DFT results

| crystal | symmetry | case | functional | remark | formation energy [eV] |
|---|---|---|---|---|---|
| triclinic Y5CS5 | P-1 | V_Y^{0} (site 2 of 3), pure-element reservoirs, 33-atom supercell | HSE06 | doubtful: it includes the strain energy of another functional's geometry | 3.6 |